With HSE, we obtain for the La$_3$IrNi$_2$Sn$_3$(10$\bar{1}$0) surface [P$\bar{6}$2m, #189] (film thickness 12.8 Å) (remark: doubtful: it includes the strain energy of another functional's geometry) an E$_{surf}$ of 1.1 J m-2.